HSE06 run on CaSiTeO6 [P6322] finished: lattice thermal conductivity along a at 300 K by the Boltzmann equation in HSE06 = 20.38 W/(m K), lattice thermal conductivity along b at 300 K by the Boltzmann equation in HSE06 = 20.38 W/(m K), lattice thermal conductivity along c at 300 K by the Boltzmann equation in HSE06 = 6.53 W/(m K), free path beyond which half of the heat is carried at 300 K by the Boltzmann equation in HSE06 = 63.1 nm, mean lattice thermal conductivity with one isotope of each element at 300 K by the Boltzmann equation in HSE06 = 16.11 W/(m K), share of the heat-carrying phonons' scattering that is by four-phonon collisions at 300 K by the Boltzmann equation in HSE06 = 4.0 %
r2SCAN run on B3Be3Li4 [Im-3m] finished: bulk modulus = 82 GPa
r2SCAN run on LiTiO2 [I41/amd] finished: density = 4.16 g/cm³, energy above competing phases = -18 meV/atom, states at Fermi level = 0.26 per eV per atom [experimental value: LiTiO2 (Fm-3m): density 3.8 g/cm³ (powder, cubic, disordered Li and Ti)]
r2SCAN+rVV10 run on beta-arsenic tritelluride [R-3m] finished: formation energy = 0.01 eV per atom [experimental value: As2Te3 (C2/m): formation enthalpy -9 kcal/mol (298 K)]